According to r²SCAN, a neutral C vacancy in VZrCN (R-3m) (32-atom cell) has a mean outward shift of the defect site's first shell of neighbours of 0.102 Å and a largest shift of a host atom of 0.188 Å.
According to r²SCAN, neutral In_Au (next to 1 Au, 1 In and 6 Sn) in hexagonal Au-In-Sn compound Au₂InSn₃ (P6̄m2, no. 187) (simulation box of 36 atoms) has a mean outward shift of the defect site's first shell of neighbours of 0.128 Å and a largest shift of a host atom of 0.182 Å.
According to PBEsol, neutral Mo_Se (3-fold site) in Chevrel phase CeMo₆Se₈ (R3̄, no. 148) (simulation box of 30 atoms) (remark: doubtful) has a mean outward shift of the defect site's first shell of neighbours of -0.044 Å and a largest shift of a host atom of 0.325 Å.
According to r²SCAN+rVV10, neutral Hf_Pt in monoclinic HfSnPt₂Se₈ (hafnium tin platinum selenide) (C2/m, no. 12) (simulation box of 24 atoms) has a mean outward shift of the defect site's first shell of neighbours of 0.156 Å and a largest shift of a host atom of 0.281 Å.